Simulation summary

When an O atom (bonded to 2 In and 2 Ga; 3.61 Å from the defect) at an O vacancy holding one H (charge -1; as H on metal; the missing O was bonded to 3 In and 1 Ga; nearest metals In at 1.6 Å, In at 1.8 Å, In at 2.2 Å, Zn at 3.5 Å and Ga at 3.6 Å) in InGaZnO4 in the amorphous state is calculated with r²SCAN (remark: such values missed their lab check; a learned potential made the glass; metals trap two of the electrons, and in HSE06 such forms are almost never as stable as charge +1; the sign means little, as η is near 1), the ¹⁷O quadrupolar coupling constant C_Q is 1.34 MHz and the EFG asymmetry parameter η is 0.93.